DFT results

r2SCAN+rVV10 run on Bi3OS3 [P6_3/m] finished: mean atomic volume = 25.6 Å³ per atom